DFT results

[r2SCAN+rVV10] GeSe with an amorphous structure, reaction Ge-Se + HF → Ge-F + H-Se of one molecule with one Ge-Se bond, at one 2.37 Å bond picked as typical, with the attacked Ge bonded to 2 Se and 2 Ge, and the leaving Se to 2 Ge at an angle of 107° to the bond, with the molecule beside it, before it reacts (remark: a learned potential made the glass; other bonds change too): distance from the attacked Ge to the leaving Se = 2.38 Å, distance from the attacked Ge to the molecule's F = 5.13 Å, distance from the molecule's F to the transferred H = 0.96 Å, distance from the leaving Se to the transferred H = 2.15 Å